Simulation summary

1. Ru2Ir2CuAl3 (I-4m2): DFT (PBE) density of states within about 0.4 eV of the Fermi level 0.728 states/eV per atom
2. ordered Hf0.5Ti0.5O2 (110) surface (C2/m), 10.9 Å film: DFT (PBE) electron affinity 3.97 eV
3. MnP-type PtSi (010) surface, 9.0 Å film: DFT (PBE) density of states within about 0.4 eV of the Fermi level 0.363 states/eV per atom
4. InGaS3 (10-10) surface (R32), 7.4 Å film: PBE+D4 electron affinity 4.86 eV
5. ordered Ba0.5Sr0.5TiO3 (I4mm): DFT (PBEsol) volume 12.3 Å³ per atom
6. ordered Al0.375In0.125Ga0.5As (R3m): DFT (PBE) (remark: doubtful: it includes the strain energy of another functional's geometry) energy of mixing from InGaAs2 and AlGaAs2 in the R3m structure 3.721 meV/atom
7. delafossite AgRhO2 (R-3m), (11-20) surface, 9.3 Å film: HSE06 hybrid DFT electron affinity 4.09 eV
8. RuAl2 (I4/mmm), Au substituting for Ru, 1 in 9: DFT (PBE) lattice constant a 3.196 Å, lattice constant c 8.390 Å, mean distance from the doped site to its 14 nearest neighbours 2.860 Å, change in volume per atom 1.876 %
9. YAlO3 (R32): DFT (PBE) mean electron effective mass 0.48 electron masses
10. WMo5 (100) surface (P2/m), 10.8 Å film: r2SCAN meta-GGA work function 3.98 eV
11. Ge2SiN4 (I-42d): DFT-LDA calculated widest gap near the Fermi level 2.382 eV, calculated gap between filled and empty levels 2.382 eV
12. BaZrO2 (R3m): DFT (PBE) formation energy -2.29 eV per atom